We ran vdW-DF-cx on inverse spinel diiron nickel tetraoxide (Imma) and found that its cell volume per atom is 10 Å^3/atom.

We ran AM05 on Bi1 Mn2 O5 (Pbam) (remark: in its own antiferromagnetic order) and found that its total magnetic moment per atom is 0.0 Bohr magnetons per atom.